First-principles data

(101) face of alpha-cristobalite SiO2 carrying 4.9 hydroxyls per square nanometre as single silanols, Te atom (in C3H9ClSbSiTe; bonded to Si and Sb) of the adsorbed product of the step O-SbCl2* + Te(SiMe3)2 → O-SbCl(Te(SiMe3))* + SiMe3Cl (earlier: SbCl3 binds at O-H and loses Cl as HCl), surface concentration Γ = 0.61 nm⁻² by PBEsol ΔSCF on r2SCAN+rVV10 geometries (remark: not checked against measurements; the product may have lower forms; less sure, as electrons probably drifted into a level that the hole pulls down) -> core-level Te 3d5/2 binding-energy shift (relative to Te bonded to 2 Si in gaseous Te(SiMe3)2) 0.05 eV